DFT results

1. ordered GeS0.25Se0.25Te0.5(010) surface (Cm, no. 8), 6.0 Å film: DFT-PBE IP 4.8 eV
2. InGaSSe (P-3m1), sheet, 1 layer: PET-OMAD-S (machine-learned potential) (remark: doubtful: it includes the strain energy of another functional's geometry) heat of formation -0.5 eV per atom
3. ordered GaP0.5As0.25Sb0.25 (P3m1, no. 156), Hg substitutional on Ga (HgGa) (next to 1 As and 3 P), 6.25% Hg: DFT-PBEsol calculated energy gap between occupied and unoccupied states 0.000 eV
4. Si2N2O, (110) thin film, about 9 Å thick: DFT-PBE calculated VBM–CBM gap 3.7 eV
5. Sn3Ge2Si(11-20) surface (P3m1, no. 156), 4.3 Å film, hydrogen-capped: DFT-PBE calculated lowest direct bandgap 1.878 eV
6. CoNiGeSi (Pmc21): MACE-MPA-0 (machine-learned potential) mean atomic volume 13 A^3/atom
7. Hf3SnSe2S6 (C2/m, no. 12), freestanding sheet, 2 layers: DFT-PBE workfunction 6.3 eV
8. Co5Ni (P2/m, no. 10): MEAM (force field) minimum optical phonon frequency ω_min at the Γ point (imaginary modes negative) 133.5 cm-1